Calculated properties

AcCuZnP2 [P3m1] | r2SCAN | electron eff. mass (ab plane): 0.42 mₑ | me* along c: 0.27 mₑ
Ba4CaCu2O6(CO3) [Amm2] | r2SCAN (remark: Its Cu is formally divalent, but has no moment here. Opposed spins weren't tried, and may lie lower and have a far wider gap, so this state and its values may be false) | electron mass parallel to the b-axis: 0.68 mₑ | me* along c: 0.73 mₑ
FrAcPo2 [R-3m] | r2SCAN+rVV10 | electron eff. mass (ab plane): 0.43 mₑ | me* along c: 0.58 mₑ
MnAl2Te4 [I-4] | r2SCAN+rVV10 | electron eff. mass (ab plane): 1.4 mₑ | me* along c: 1.8 mₑ
CuAlGeS4 [I-4] | r2SCAN | electron eff. mass (ab plane): 0.56 mₑ | me* along c: 0.54 mₑ
Hg3ZrS2Cl6 [P21/c] | r2SCAN+rVV10 | effective electron mass at 17° to the ab-plane normal: 1.1 mₑ | electron mass parallel to the b-axis: 1.4 mₑ | effective mass mn* for electrons 17° away from the a axis: 1.6 mₑ
Cu2RuO5 [P4mm] | r2SCAN+rVV10 | electron eff. mass (ab plane): 0.73 mₑ | me* along c: 44 mₑ
Cs4RbPu3O12 [I4/mmm] | r2SCAN | electron eff. mass (ab plane): 2.4 mₑ | me* along c: 2.3 mₑ
IrP2O7 [P-1] | r2SCAN | me* (13° from [101]): 12 mₑ | effective mass mn* for electrons 22° away from the a axis: 17 mₑ | electron effective mass at 8° from the b axis: 22 mₑ
Sr2FeO3Cl [P4/nmm] | r2SCAN+U | electron eff. mass (ab plane): 20 mₑ
C22H18 [P-1] | r2SCAN+rVV10 | me* (12° from [110]): 1.6 mₑ | me* at 8° from c: 1.9 mₑ | me* at 22° from the (100) plane normal: 6.2 mₑ
NaInGa2Cl8 [P-3] | r2SCAN+rVV10 | electron eff. mass (ab plane): 1.0 mₑ | me* along c: 6.8 mₑ